We ran DFT-r2SCAN on Ba8AuTa15O24(PO4)16 [#146] and found that its volume is 14 Å³/atom.
When Hf2SnV5S12 [#2] is calculated with DFT-r2SCAN, the volume is 20 Å³/atom.
When USc6C6 [#1] is calculated with DFT-r2SCAN, the volume is 14 Å³/atom.
When Li2In3Zr10N15 [C2] is calculated with DFT-r2SCAN, the volume is 12 Å³/atom.
We ran DFT-r2SCAN on Zr2Ti5Al13 [#123] and found that its volume is 16 Å³/atom.
We ran DFT-r2SCAN on Ta7V12WS38 [P3] and found that its volume is 19 Å³/atom.
When LiCuO2 [P21/c] is calculated with r2SCAN+U, the volume is 9 Å³/atom.
When Ba24Sb7(BO3)8F [#8] is calculated with HSEsol, the volume is 24 Å³/atom.